Simulation summary

r2SCAN gives Mg3N2 (trimagnesium dinitride) [Pbcn] a shear modulus G of 92 GPa and an E of 222 GPa.
r2SCAN+rVV10 gives TiRuTe [F-43m] a crystallographic density Dx of 8.15 g cm⁻³, a signed distance to the hull of all other phases (positive above) of 42 meV/atom and a cohesive energy (E_coh) of 5.39 eV atom⁻¹.